Calculations on Zn3S2Te in Imm2 with HSE yield a formation energy per atom of -0.8 eV per atom.

Calculations on KRbSn2S3 in R-3m with MACE-MPA-0 (machine-learned potential) yield a formation energy per atom of -0.7 eV per atom.

Calculations on Y4Ru2Ag in R-3m with HSE (remark: doubtful: it includes the strain energy of another functional's geometry) yield a formation energy per atom of -0.4 eV per atom.

Calculations on In2BP3 in I-4m2 with MACE-MPA-0 (machine-learned potential) yield a formation energy per atom of 0.0 eV per atom.

Calculations on BaSrHf2O6 in Pm with LDA (remark: doubtful: it includes the strain energy of another functional's geometry) yield a formation energy per atom of -3.4 eV per atom.

Calculations on Cu8Au in Immm with GGA-PBEsol yield a formation energy per atom of 0.0 eV per atom.

Calculations on La3Pt3P2 in Cmcm with LDA (remark: doubtful: it includes the strain energy of another functional's geometry) yield a formation energy per atom of -1.2 eV per atom.

With r²SCAN, we obtain for Ta2WCo12 in I4/m (remark: doubtful: it includes the strain energy of another functional's geometry) a formation energy per atom of 0.0 eV per atom.

Calculations on Pd8GaGe2 in Immm with optB88-vdW (remark: doubtful: it includes the strain energy of another functional's geometry) yield a formation energy per atom of -0.4 eV per atom.

Calculations on La6RhCo in R-3 with SevenNet-0 (machine-learned potential) yield a formation energy per atom of -0.2 eV per atom.

With GGA-PBEsol, we obtain for Co2Ni4Cu3Pt in C2 a formation energy per atom of 0.0 eV per atom.

Calculations on AuAsTe in C2/m with PET-MAD-S 1.6 (machine-learned potential) yield a formation energy per atom of 0.0 eV per atom.

With vdW-DF-cx, we obtain for Ir2Sb2SeS in P2_1 (remark: doubtful: it includes the strain energy of another functional's geometry) a formation energy per atom of -0.5 eV per atom.

With MACE-MPA-0 (machine-learned potential), we obtain for Y3ScRu6Ni2 in R3m a formation energy per atom of -0.3 eV per atom.

Calculations on MgIrZn2 in I-4m2 with r²SCAN yield a formation energy per atom of -0.3 eV per atom.

With MACE-MPA-0 (machine-learned potential), we obtain for TaAu5 in C2/m a formation energy per atom of 0.0 eV per atom.

With GGA-PBEsol, we obtain for Ga8N3As4Sb in P3m1 a formation energy per atom of 0.0 eV per atom.

Calculations on TaCo8 in I4/mmm with r²SCAN yield a formation energy per atom of 0.0 eV per atom.

With r²SCAN, we obtain for CdH2F4 in Fddd a formation energy per atom of -2.0 eV per atom.

Calculations on TiIrO4 in I4_1md with GGA-PBEsol yield a formation energy per atom of -1.9 eV per atom.

Calculations on Ti3Cu3O in Fd-3m with vdW-DF-cx (remark: doubtful: it includes the strain energy of another functional's geometry) yield a formation energy per atom of -0.9 eV per atom.

Calculations on ZnInNO in Pca21 with SOGGA (remark: doubtful: it includes the strain energy of another functional's geometry) yield a formation energy per atom of -0.7 eV per atom.

Calculations on VCr8 in I4/mmm with LDA (remark: doubtful: it includes the strain energy of another functional's geometry) yield a formation energy per atom of 0.0 eV per atom.

Calculations on Li2SiSe2S in Cmc21 with GGA-PBEsol yield a formation energy per atom of -0.9 eV per atom.